| compound | symmetry | case | method | remark | result |
|---|---|---|---|---|---|
| Ir (iridium) | Fm-3m | suspended (111)-oriented film, 1.11 nm in thickness,, slab of 5 atomic layers, ordered N adlayer (7.8 atoms/nm²) on the top surface, 300 K, transport along [10-1], projected onto atomic spheres | DFT-r2SCAN | the adsorbed layer is unstable against desorbing as molecules | ballistic conductance fraction on the N adatoms 1.6 %; proportion of the total ballistic conductance G_bal in atomic plane 1, counting from the top 15.9 %; proportion of the total ballistic conductance G_bal in atomic plane 2, counting from the top 20.8 %; proportion of the total ballistic conductance G_bal in atomic plane 3, counting from the top 16.7 %; proportion of the total ballistic conductance G_bal in atomic plane 4, counting from the top 20.1 %; proportion of the total ballistic conductance G_bal in atomic plane 5, counting from the top 24.9 % |
| CuAl2 | I4/mcm | free-standing 0.8 nm diameter [110] nanowire, 30 atoms per repeat, as Al20Cu10, 300 K, current along the wire, by projection on atomic spheres | DFT-r2SCAN | - | ballistic conductance fraction at undercoordinated sites 86.0 % |
| CoSi (cobalt monosilicide) | P213 | suspended (100)-oriented film, 1.31 nm in thickness,, slab of 24 atomic layers ending in Co/Si on each side, both truncated 0.87 Å above the next Co/Si plane, 300 K, current flow along the in-plane <100> axis of higher conductance, resolved by atomic-sphere projection | DFT-r2SCAN | magnetic here, unlike the bulk, perhaps spuriously; functionals differ widely on its moments | proportion of the total ballistic conductance G_bal in atomic plane 13 from the top (a plane of cobalt) 4.6 %; proportion of the total ballistic conductance G_bal in atomic plane 14 from the top (a plane of silicon) 0.4 %; proportion of the total ballistic conductance G_bal in atomic plane 15 from the top (a plane of silicon) 0.4 %; proportion of the total ballistic conductance G_bal in atomic plane 16 from the top (a plane of cobalt) 7.3 %; proportion of the total ballistic conductance G_bal in atomic plane 17 from the top (a plane of cobalt) 8.9 %; proportion of the total ballistic conductance G_bal in atomic plane 18 from the top (a plane of silicon) 0.6 % |
| RuAl (ruthenium aluminide) | Pm-3m | suspended (111)-oriented film, 3.01 nm in thickness,, conduction along [10-1] at 300 K, decomposed by atomic-sphere projection, 35 layers of atoms, each face ending in aluminum | DFT-r2SCAN | - | proportion of the total ballistic conductance G_bal in atomic plane 19 from the top (a plane of aluminum) 0.2 %; proportion of the total ballistic conductance G_bal in atomic plane 20 from the top (a plane of ruthenium) 5.9 %; proportion of the total ballistic conductance G_bal in atomic plane 21 from the top (a plane of aluminum) 0.2 %; proportion of the total ballistic conductance G_bal in atomic plane 22 from the top (a plane of ruthenium) 5.3 %; proportion of the total ballistic conductance G_bal in atomic plane 23 from the top (a plane of aluminum) 0.2 %; proportion of the total ballistic conductance G_bal in atomic plane 24 from the top (a plane of ruthenium) 5.6 % |